DFT results

[PBE0-D3(BJ)] the gas-phase reaction SiMe3(NMe2) → SiMe3 + NMe2: Si-N distance to the leaving ligand in the reactant = 1.735 Å, total Wiberg-Mayer bond order to the leaving ligand = 0.84, relaxed force constant of the bond that breaks = 375 N/m, Bader charge on the leaving ligand in the reactant = -0.79 e, electronic dissociation energy to unrelaxed fragments = 390 kJ/mol
[PBE0-D3(BJ)] gas-phase reaction SiCl3(NHEt) → SiCl3 + NHEt: Si-N distance to the leaving ligand in the reactant = 1.676 Å, total Wiberg-Mayer bond order to the leaving ligand = 0.91, relaxed force constant of the bond that breaks = 492 N/m, Bader charge on the leaving ligand in the reactant = -0.74 e, electronic dissociation energy to unrelaxed fragments = 439 kJ/mol